Computed values

Compound	Space group	Theory	Minimum first-shell distance around Zr [Å]	Largest Zr–ligand distance in the first coordination shell [Å]
monoclinic HfZr3C2N2	Cm	DFT-PBE	2.309	2.354
HfZrTi2O8	Pm	DFT-PBEsol	1.963	2.114
monoclinic Zr2TiGeO8	Cm	DFT-r2SCAN	1.968	2.249
monoclinic ZrO2	P21/c	DFT-PBEsol	2.050	2.252